When a Ga atom (bonded to 4 O; 3.08 Å from the defect) at interstitial H (charge +1; as a hydroxyl; nearest metals Zn at 2.3 Å, In at 2.5 Å, Zn at 2.8 Å, In at 2.9 Å and Zn at 3.1 Å) in amorphous InGaZnO4 (cooled at 270 K/ps) is calculated with LAK on r2SCAN geometries (remark: such values missed their lab check; a learned potential made the glass), the quadrupole coupling C_Q of ⁷¹Ga is 13.8 MHz.